Computed values

compound & system & method & remark & log10 of the net rate per site in s⁻¹ at 150 °C, ignoring competing reactions & log10 of the net rate per site in s⁻¹ at 250 °C, ignoring competing reactions & log10 of the net rate per site in s⁻¹ at 350 °C, ignoring competing reactions \\
\hline
methylated amorphous SiO$_{2}$ with 2.8 Si-CH$_{3}$/nm² and 1.4 OH/nm² (model of SiOCH) & reaction C-H* + RuO4 → C-(RuO4·H)* at a full inhibitor layer of (dimethylamino)dimethyl(octyl)silane (bound by SiMe2(nOct)(NMe2) + H* → SiC10H23* + C2H7N; 0.7 per nm²), cell footprint 1.45 nm², gas pressure set to 10 Pa & transition-state theory on optB88-vdW//r2SCAN+rVV10 & not checked against measurements; an unconfirmed saddle; one patch of a glass that a learned potential made; the product can fall back, so it assumes a further step that takes 1 s; the slab may have a lower form; with estimated vibrations & -7.6 & -6.5 & -7.3 \\